r2SCAN+rVV10 predicts that trigonal Sr3Ni2Cu2Sb4 [P-3m1, No. 164] has a reflectance (450 nm) of 41 %, a reflectance (550 nm) of 38 %, a reflectance (633 nm) of 31 % and a reflectance (650 nm) of 30 %.
DFT-r2SCAN predicts that Mg6Au10Zn [P-31m] has a reflectance (450 nm) of 75 %, a reflectance (550 nm) of 79 %, a reflectance (633 nm) of 83 % and a reflectance (650 nm) of 84 %.